Formula; Space group; Case; Functional; Remark; Result
L21 Co2FeAl; -; +0.5% [001] uniaxial strain; WC; doubtful; "electronic density of states near the Fermi level (within about 0.2 eV) 0.266 states/eV per atom; spin polarization around the Fermi energy 65.51 %"
GeSi2N4; P21/m; -0.8% [010] uniaxial strain; GGA-PBEsol; -; "length of lattice vector a 7.755 Å; b 2.941 Å; cell length c 7.786 Å; mass per unit volume 3.978 g/cm^3; average nearest-neighbor distance 1.747 Å; minimum distance from N to its nearest neighbors 1.732 Å"
CaCdZn2O4; Amm2; +3% biaxial strain in the (010) plane, other dimensions held; HSE06; -; calculated bandgap energy 2.21 eV
ordered Sc0.75Ga0.25N; R-3m; in the Sc3InN4 lattice; GGA-PBEsol; -; static dielectric constant κ 75.6